Calculated properties

formula  system  theory  remark  E_mix (reference: HfSn₂Se₆ and HfSn₂Te₆ sheets of the same type) [meV per atom]
HfSn₂Te₃Se₃  2D form  LDA  doubtful: it includes the strain energy of another functional's geometry  -5.058